PdRh2Sn4 in C2/m
functional: r2SCAN meta-GGA
D(E_F): 0.32 per eV per atom

Al6Cu3Rh in Pnnm
functional: r2SCAN meta-GGA
D(E_F): 0.22 per eV per atom

Ag2MgPd2 in C2/m
functional: r2SCAN meta-GGA
D(E_F): 0.32 per eV per atom

Al3MgNi4 in R-3m
functional: r2SCAN meta-GGA
D(E_F): 0.45 per eV per atom

AsAu5 in Amm2
functional: r2SCAN meta-GGA
D(E_F): 0.25 per eV per atom

ScY in Pmma
functional: r2SCAN meta-GGA
D(E_F): 0.84 per eV per atom

Al11Sc9Zr4 in Cmmm
functional: r2SCAN meta-GGA
D(E_F): 0.58 per eV per atom

Ag2Au5InZn2 in P4/mbm
functional: r2SCAN meta-GGA
D(E_F): 0.28 per eV per atom

Ag2BrClF in C2/m
functional: r²SCAN+rVV10
D(E_F): 0.37 per eV per atom

C2NiPu in Amm2
functional: r2SCAN meta-GGA
D(E_F): 0.46 per eV per atom

Ga2Ir2Li2TaTi in P-4m2
functional: r2SCAN meta-GGA
D(E_F): 0.81 per eV per atom

Al3Ir2Y in P6/mmm
functional: r2SCAN meta-GGA
D(E_F): 0.39 per eV per atom

Ga2IrPdTi2 in P-6m2
functional: r2SCAN meta-GGA
D(E_F): 0.68 per eV per atom

Y6InAs2Se3 in C2/m
functional: r²SCAN+rVV10
D(E_F): 0.28 per eV per atom

Rh12Sb7Y2 in P-3
functional: r2SCAN meta-GGA
D(E_F): 0.74 per eV per atom

IrN2SnSr5 in P4/mmm
functional: r²SCAN+rVV10
D(E_F): 0.15 per eV per atom

Pt4Si4Ti3 in Immm
functional: r2SCAN meta-GGA
D(E_F): 0.49 per eV per atom

Co3ScZn9 in C2/m
functional: r2SCAN meta-GGA
D(E_F): 0.45 per eV per atom

La3Sb2Se in Fddd
functional: r²SCAN+rVV10
D(E_F): 0.34 per eV per atom

C5Ru6Th2 in P4/mbm
functional: r2SCAN meta-GGA
D(E_F): 0.51 per eV per atom

CeRhGe in Pnma
functional: r2SCAN meta-GGA
D(E_F): 1.29 per eV per atom

PtRhSi2Y in P4/nmm
functional: r2SCAN meta-GGA
D(E_F): 0.30 per eV per atom

InNSr2 in Cmcm
functional: r²SCAN+rVV10
D(E_F): 0.37 per eV per atom

Au2MgPd6 in C2/m
functional: r2SCAN meta-GGA
D(E_F): 0.83 per eV per atom

Au4Fe in I4/mmm
functional: r2SCAN meta-GGA
D(E_F): 0.42 per eV per atom

As2CaFe2 in I4/mmm
functional: r2SCAN meta-GGA
D(E_F): 0.11 per eV per atom

Fe2Co13 in P-1
functional: r2SCAN meta-GGA
D(E_F): 0.66 per eV per atom

As4HfNi4V2 in Pm
functional: r2SCAN meta-GGA
D(E_F): 0.34 per eV per atom

Zr3AuC in Cmcm
functional: r2SCAN meta-GGA
D(E_F): 0.55 per eV per atom

TiCr2Mn in F-43m
functional: r2SCAN meta-GGA
D(E_F): 0.78 per eV per atom

SrRh6Sn6 in Immm
functional: r2SCAN meta-GGA
D(E_F): 0.30 per eV per atom

GaHf2Mo in P4/mmm
functional: r2SCAN meta-GGA
D(E_F): 0.44 per eV per atom